DFT results

ZnGeBr5Cl, two-dimensional crystal / HSE06@PBE (remark: doubtful) / VBM depth below vacuum: 7.8 eV
BiSbTe3, two-dimensional crystal / DFT-PBEsol / VBM depth below vacuum: 5.3 eV
HfSe2, sheet / DFT-r2SCAN / VBM depth below vacuum: 5.9 eV
Bi3SbSe6, two-dimensional crystal, +2% in-plane uniaxial strain perpendicular to the shortest lattice vector, other dimensions fixed / DFT-PBEsol / VBM depth below vacuum: 5.8 eV